compound, theory, remark, ΔE of reaction with adsorbates at infinite separation [eV]
splitting of Ru(OH)F₄* into co-products RuF₄* and OH* on the (0001) face of ruthenium, optB88-vdW//rev-vdW-DF2, this method puts whole depositions too far uphill, -0.24
splitting of Mo(CO)₃* into co-products Mo(CO)₂* and CO* on the (111) face of molybdenum, RPBE//rev-vdW-DF2, this method puts whole depositions too far uphill, 0.66